Within PBE0-D3(BJ)//ωB97X-D3(BJ), the reactant complex of the gas-phase protolysis Ta(NH2)2F3 + NH3 → Ta(NH2)3F2 + HF (singlet) (remark: not checked against measurements) is found to have a H − H(separated reactants) at 298 K of -82.5 kJ mol⁻¹.